DFT results

Within HSE06 ΔSCF on r²SCAN+rVV10 geometries, a surface C atom (bonded to 3 H, and to C of the adsorbate; 0.6 Å below the adsorbate-free surface's top heavy atom) beside reacted CO2 (turned into C2H3O2 (with CH3 from the slab, on Si)) on α-cristobalite SiO2(101) with OSiMe3 and OH coverages of 2.4 and 2.4 nm⁻² (coverage = 0.61/nm2) (remark: its lab check passed, but had no case like this; one of several forms of this termination; other products may be lower) is found to have a core-level C 1s binding energy (from the vacuum level of the adsorbate-free surface, calibrated to one measured line) of 290.12 eV.